First-principles data

Crystal & Space group & System & Theory & Remark & Result \\
\hline
Ni$_4$ZrAs$_2$ & P4$_2$/mnm & substitutional Al impurity at the Ni site (Al$_{Ni}$), dopant: Al, 12.5% & r²SCAN & - & mean density of states in a window of roughly ±0.4 eV centred on E$_F$ 0.533 states/eV per atom \\
fluorite-type CoSi$_2$ & Fm$\bar{3}$m & neutral Co monovacancy (V$_{Co}$), 24 atoms per supercell & GGA-PBE & - & mean density of states in a window of roughly ±0.4 eV centred on E$_F$ 0.356 states/eV per atom \\
NbHf$_2$VC$_4$ & Pmmm & substitutional N impurity at the C site (N$_{C}$) (next to 4 Hf and 2 V), dopant: N, 6.25% & SCAN & - & mean density of states in a window of roughly ±0.4 eV centred on E$_F$ 0.324 states/eV per atom \\
MoHfN$_2$ & P3m1 & - & GGA-PBEsol & - & mean density of states in a window of roughly ±0.4 eV centred on E$_F$ 0.542 states/eV per atom \\
Al$_5$Mo & R$\bar{3}$c & substitutional Nb impurity at the Mo site (Nb$_{Mo}$), substituted fraction x = 1/8 & GGA-PBE & - & mean density of states in a window of roughly ±0.4 eV centred on E$_F$ 0.237 states/eV per atom \\
Ru2CoPt4Ge2Si2 & P3m1 & - & MS2 & - & mean density of states in a window of roughly ±0.4 eV centred on E$_F$ 0.539 states/eV per atom \\
CsCl-type WTa & - & - & DFT-LDA & - & mean density of states in a window of roughly ±0.4 eV centred on E$_F$ 0.648 states/eV per atom; alloy formation energy referenced to the Im$\bar{3}$m phases of tantalum and tungsten -109.0 meV atom⁻¹ \\
BaSn5 & P6/mmm & - & GGA-PBEsol & doubtful & mean density of states in a window of roughly ±0.4 eV centred on E$_F$ 0.428 states/eV per atom \\
ordered Hf$_{0.6}$Zr$_{0.4}$C & R$\bar{3}$m & substitutional P impurity at the C site (P$_{C}$) (next to 6 Zr), dopant: P, 6.67% & GGA-PBE & - & mean density of states in a window of roughly ±0.4 eV centred on E$_F$ 0.161 states/eV per atom \\
Ta3Nb & Fm-3m & W substituting for Ta (next to 4 Nb and 4 Ta), 1 in 24 & optB88-vdW & - & mean density of states in a window of roughly ±0.4 eV centred on E$_F$ 1.290 states/eV per atom \\
Fe$_2$Hf & Fd$\bar{3}$m & - & GGA-PBE & - & mean density of states in a window of roughly ±0.4 eV centred on E$_F$ 0.857 states/eV per atom; spin polarisation of the electronic states near the Fermi level -9.52 %; maximum site-projected spin moment 1.775 Bohr magnetons \\
Pt$_7$Li & Fm$\bar{3}$m & substitutional Ag impurity at the Pt site (Ag$_{Pt}$) (next to 2 Li and 10 Pt), substituted fraction x = 1/28 & DFT-LDA & - & mean density of states in a window of roughly ±0.4 eV centred on E$_F$ 1.016 states/eV per atom \\
Mn$_2$CoFe$_2$ & I4mm & - & GGA-PBEsol & - & mean density of states in a window of roughly ±0.4 eV centred on E$_F$ 1.136 states/eV per atom; spin polarisation of the electronic states near the Fermi level 39.70 %; maximum site-projected spin moment 2.420 Bohr magnetons \\
MnFeTi2O6 & R3 & Sn substituting for Ti (site 2 of 2), 1 in 8 & GGA-PBEsol & not the ground state & mean density of states in a window of roughly ±0.4 eV centred on E$_F$ 0.416 states/eV per atom; spin polarisation of the electronic states near the Fermi level -63.62 %; total spin moment m$_s$ of the cell 36 Bohr magnetons; maximum site-projected spin moment 3.828 Bohr magnetons \\
Fe4CoPdNi2 & Amm2 & neutral Pd vacancy, 32-atom cell & GGA-PBEsol & - & mean density of states in a window of roughly ±0.4 eV centred on E$_F$ 1.011 states/eV per atom; spin polarisation of the electronic states near the Fermi level -50.87 %; total spin moment m$_s$ of the cell 54.88 Bohr magnetons; maximum site-projected spin moment 2.710 Bohr magnetons \\
YNb2V4Sn6 & C222 & - & DFT-LDA & - & mean density of states in a window of roughly ±0.4 eV centred on E$_F$ 0.633 states/eV per atom \\